DFT results

Compound  Symmetry  System  Functional  Remark  Result
Sr2CrTaO6  Fm-3m  spins ferromagnetic  r2SCAN meta-GGA  -  volume 12 Å³/atom
TiNi3  Pmmn  -  EV93  -  589 nm reflectivity 59.21 %; index of refraction at 589 nm 4.319; 589 nm extinction coefficient 3.750; index of refraction at 193 nm 0.932; 193 nm extinction coefficient 1.844
ErAuZn4  F-43m  -  PET-OMat-S (machine-learned potential)  -  single-crystal elastic constant C11 34.80 GPa; single-crystal elastic constant C12 96.87 GPa; single-crystal elastic constant C44 -7.29 GPa
BaAgSi6  P4/mmm  -  DFT (PBEsol)  -  volume 19 Å³/atom
Zr3VTa6Si8  P1  -  MACE-MPA-0 (machine-learned potential)  -  lowest zone-center optical phonon frequency (negative if imaginary) 81.56 cm⁻¹
Ba3ZnAs2O  P4/mmm  -  r2SCAN meta-GGA  -  E_onset (α = 10 μm⁻¹) 1.958 eV; 589 nm reflectivity 23.95 %; index of refraction at 589 nm 2.800; 589 nm extinction coefficient 0.534; index of refraction at 193 nm 1.460; 193 nm extinction coefficient 1.669
CaRhCoP2  I-4m2  at 12 GPa  r2SCAN meta-GGA  -  magnetic moment 0.2 Bohr magnetons per atom
TiNiPt2AlGa  Pmm2  Pmm2 order with 50% unlike pairs  HSE06 hybrid DFT  doubtful: it includes the strain energy of another functional's geometry  heat of formation -0.8 eV/atom